- Sc₃Au₂Zn₉ (space group Immm): r2SCAN interband ε2 (3 eV) 10, interband ε2 (5 eV) 8.0
- Sc₃Ir₂PdSn₃ (space group P6̄2m): r2SCAN unscreened plasma energy of free electrons 2.35 eV, least unscreened plasma energy over polarisations 1.43 eV, lowest plasmon 13.36 eV, sunlight absorbed by an opaque piece 48 %, daylight through a 10 nm film 24 %, width of hyperbolic range 0.00 eV
- Ca₅MnO₆ (space group C2/m): r²SCAN+U largest spin moment within a sphere 4.36 μB
- BiInS3 (space group Pnma): r²SCAN+rVV10 bulk over shear modulus 2.15, longitudinal sound speed 3.48 km/s, transverse sound speed 1.86 km/s, mean sound speed 2.08 km/s, Debye temperature 215 K, minimum lattice thermal conductivity 0.48 W/(m K)
- Fr₂NpS₄ (space group I4/mmm): r²SCAN+rVV10 sizes of spin moments (with spin-orbit coupling, Np) 1.42 μB
- C₄H₈O₈V (space group Aea2): r²SCAN+U+rVV10 energy above hull 124 meV/atom, density 1.97 g/cm³
- Tb₃OsO₇ (space group Cmcm): r2SCAN mean field temperature without 4f moments 274 K, Curie Weiss temperature without 4f moments -256 K, magnon bandwidth 54 meV, fastest magnon speed 30 km/s
- KCa2IO6 (space group Pmn21): r2SCAN electrons per atom (filled shells, K 3p) 6.0, band centre from the valence band top (filled shells, K 3p) -11.75 eV, electrons per atom (filled shells, I 5p) 1.4, band centre from the valence band top (filled shells, I 5p) -5.62 eV, electrons per atom (filled shells, O 2p) 5.1, band centre from the valence band top (filled shells, O 2p) -1.93 eV
- V₁₃Al₃ (space group Amm2): r2SCAN mean Bader charge (V) 0.07 e, mean Bader charge (Al) -0.31 e
- C₁₇H₁₆AgClN₂ (space group P1̄): r²SCAN+rVV10 volume 10.0 Å³/atom
- NaSc(SO₄)₂ (space group C2/m): r2SCAN elastic constant (C44) 31.2 GPa, elastic constant (C55) 21.5 GPa, elastic constant (C66) 31.6 GPa, elastic constant (C15) 9.9 GPa, elastic constant (C25) 12.4 GPa, elastic constant (C35) 7.3 GPa
- Ba₄Pt₂Bi₅ (space group P2/m): r²SCAN+rVV10 plasma frequency 2.69 eV, rms Fermi velocity 5.20 ×10⁵ m/s, resistivity times mean free path 37.4 ×10⁻¹⁶ Ω m², lowest plasma frequency 2.03 eV, highest plasma frequency 3.63 eV, resistivity times mean free path along best axis 22.6 ×10⁻¹⁶ Ω m²